Simulation summary

Cl$_2$HfTe (space group R3m, #160) by DFT (PBEsol) -> elastic constant C13 42.78 GPa, elastic constant C33 102.4 GPa, elastic constant C44 34.15 GPa, Poisson's ratio (Hill average) 0.351, longitudinal speed of sound in a polycrystal 3.953 km/s, transverse speed of sound in a polycrystal 1.896 km/s
AlGaK$_2$Te$_4$ (space group I$\bar{4}$2m, #121) by DFT-LDA -> elastic constant C13 11.42 GPa, elastic constant C33 70.23 GPa, elastic constant C44 15.18 GPa, Poisson's ratio (Hill average) 0.237, longitudinal speed of sound in a polycrystal 3.131 km/s, transverse speed of sound in a polycrystal 1.837 km/s
Ga3Al2BP6 (space group P3m1) by DFT (PBEsol) -> elastic constant C13 47.09 GPa, elastic constant C33 200.2 GPa, elastic constant C44 47.44 GPa, Poisson's ratio (Hill average) 0.259, Vickers hardness (empirical estimate) 7.976 GPa, longitudinal speed of sound in a polycrystal 6.928 km/s
Cs$_2$O$_3$Sn$_2$ (space group R$\bar{3}$m, #166) by GAM -> elastic constant C13 4.61 GPa, elastic constant C33 22.69 GPa, elastic constant C44 8.86 GPa, Poisson's ratio (Hill average) 0.200, longitudinal speed of sound in a polycrystal 3.001 km/s, transverse speed of sound in a polycrystal 1.838 km/s
Cl$_6$InSb (space group P312, #149) by rVV10 -> elastic constant C13 4.12 GPa, elastic constant C33 20.36 GPa, elastic constant C44 3.32 GPa, Poisson's ratio (Hill average) 0.311
CdScSe$_2$ (space group R$\bar{3}$m, #166) by hybrid DFT (HSE06) -> elastic constant C13 24.70 GPa, elastic constant C33 83.14 GPa, elastic constant C44 16.43 GPa, Poisson's ratio (Hill average) 0.285, longitudinal speed of sound in a polycrystal 3.689 km/s, transverse speed of sound in a polycrystal 2.022 km/s
AgGaNi$_2$ (space group I4/mmm, #139) by DFT (PBEsol) -> elastic constant C13 157.1 GPa, elastic constant C33 205.6 GPa, elastic constant C44 73.79 GPa, Poisson's ratio (Hill average) 0.373, longitudinal speed of sound in a polycrystal 4.942 km/s, transverse speed of sound in a polycrystal 2.224 km/s
CdMgS$_4$Zn$_2$ (space group P$\bar{4}$2m, #111) by DFT (PBEsol) -> elastic constant C13 58.74 GPa, elastic constant C33 92.58 GPa, elastic constant C44 33.12 GPa, Poisson's ratio (Hill average) 0.341, longitudinal speed of sound in a polycrystal 5.104 km/s, transverse speed of sound in a polycrystal 2.506 km/s
GaLu$_2$ (space group I4/mmm, #139) by hybrid DFT (HSE06) -> elastic constant C13 44.18 GPa, elastic constant C33 98.20 GPa, elastic constant C44 58.45 GPa, Poisson's ratio (Hill average) 0.212, longitudinal speed of sound in a polycrystal 3.526 km/s, transverse speed of sound in a polycrystal 2.131 km/s
Al$_5$As$_4$In$_2$P$_3$ (space group R3m, #160) by DFT (PBEsol) -> elastic constant C13 39.45 GPa, elastic constant C33 140.0 GPa, elastic constant C44 32.91 GPa, Poisson's ratio (Hill average) 0.278, Vickers hardness (empirical estimate) 5.675 GPa, longitudinal speed of sound in a polycrystal 5.618 km/s
MoNi (space group P4/mmm, #123) by HISS -> elastic constant C13 200.3 GPa, elastic constant C33 403.3 GPa, elastic constant C44 156.9 GPa, Poisson's ratio (Hill average) 0.316, longitudinal speed of sound in a polycrystal 6.516 km/s, transverse speed of sound in a polycrystal 3.377 km/s
EuPtAgGe2 (space group I-4m2) by hybrid DFT (HSE06) (remark: not the ground state) -> elastic constant C13 70.86 GPa, elastic constant C33 137.3 GPa, elastic constant C44 43.65 GPa, largest spin moment on one atom 6.973 μB, Poisson's ratio (Hill average) 0.311, longitudinal speed of sound in a polycrystal 3.729 km/s
Cd$_3$HgS$_3$Se (space group P3m1, #156) by DFT (PBEsol) -> elastic constant C13 42.41 GPa, elastic constant C33 91.17 GPa, elastic constant C44 13.75 GPa, Poisson's ratio (Hill average) 0.372, longitudinal speed of sound in a polycrystal 3.723 km/s, transverse speed of sound in a polycrystal 1.680 km/s
Ca$_2$OS (space group R$\bar{3}$m, #166) by DFT-LDA -> elastic constant C13 52.18 GPa, elastic constant C33 159.9 GPa, elastic constant C44 68.65 GPa, Poisson's ratio (Hill average) 0.236, longitudinal speed of sound in a polycrystal 7.222 km/s, transverse speed of sound in a polycrystal 4.246 km/s
AlAsGa$_2$P$_2$ (space group P3m1, #156) by DFT (PBEsol) -> elastic constant C13 39.69 GPa, elastic constant C33 162.7 GPa, elastic constant C44 41.56 GPa, Poisson's ratio (Hill average) 0.253, Vickers hardness (empirical estimate) 7.149 GPa, longitudinal speed of sound in a polycrystal 5.987 km/s
Mg2Y (space group P6/mmm) by HISS -> elastic constant C13 22.50 GPa, elastic constant C33 62.21 GPa, elastic constant C44 25.16 GPa, Poisson's ratio (Hill average) 0.206, longitudinal speed of sound in a polycrystal 5.354 km/s, transverse speed of sound in a polycrystal 3.257 km/s
AlLaNiZn (space group R3m, #160) by DFT (PBEsol) -> elastic constant C13 57.80 GPa, elastic constant C33 86.21 GPa, elastic constant C44 25.51 GPa, Drude plasma energy (mean over directions) 3.790 eV, Drude plasma energy (in the basal plane) 4.118 eV, Drude plasma energy (along c) 3.029 eV
SrCu2SiS4 (space group I-42m) by hybrid DFT (HSE06) -> elastic constant C13 51.08 GPa, elastic constant C33 51.94 GPa, elastic constant C44 30.19 GPa, Poisson's ratio (Hill average) 0.334, longitudinal speed of sound in a polycrystal 4.795 km/s, transverse speed of sound in a polycrystal 2.393 km/s
CsLiSe (space group P4/nmm, #129) by rSCAN -> elastic constant C13 13.51 GPa, elastic constant C33 27.99 GPa, elastic constant C44 10.37 GPa, Poisson's ratio (Hill average) 0.243, longitudinal speed of sound in a polycrystal 2.980 km/s, transverse speed of sound in a polycrystal 1.737 km/s
MgNi2Ga (space group P4/mmm) by DFT (PBEsol) -> elastic constant C13 128.3 GPa, elastic constant C33 145.2 GPa, elastic constant C44 95.68 GPa, Poisson's ratio (Hill average) 0.342, longitudinal speed of sound in a polycrystal 5.330 km/s, transverse speed of sound in a polycrystal 2.614 km/s
HISeTi (space group R3m, #160) by rVV10 -> elastic constant C13 12.35 GPa, elastic constant C33 49.92 GPa, elastic constant C44 9.21 GPa, Poisson's ratio (Hill average) 0.281
Ag2UO4 (space group I4/mmm) by DFT (PBEsol) -> elastic constant C13 71.08 GPa, elastic constant C33 214.7 GPa, elastic constant C44 10.02 GPa, Poisson's ratio (Hill average) 0.393
GaNZr$_2$ (space group R$\bar{3}$m, #166) by hybrid DFT (HSE06) -> elastic constant C13 101.9 GPa, elastic constant C33 236.0 GPa, elastic constant C44 95.40 GPa, Poisson's ratio (Hill average) 0.255, longitudinal speed of sound in a polycrystal 6.274 km/s, transverse speed of sound in a polycrystal 3.599 km/s
La$_2$N (space group P4/mmm, #123) by DFT (PBEsol) -> elastic constant C13 35.34 GPa, elastic constant C33 193.1 GPa, elastic constant C44 37.04 GPa, Drude plasma energy (mean over directions) 5.040 eV, Drude plasma energy (in the basal plane) 5.135 eV, Drude plasma energy (along c) 4.842 eV